Crystal	Functional	Remark	Activation energy for migration of the Sb–vacancy pair on Cu sites along [001] [eV]	Em of the Sb interstitial/interstitialcy along [001] [eV]	Em of the Sb interstitial/interstitialcy along [1-30] [eV]
diffusion of Sb along the fcc Cu Σ5 (310)[001] symmetric tilt GB	PBEsol	the same calculation in r2SCAN missed its lab check	1.26	1.13	1.22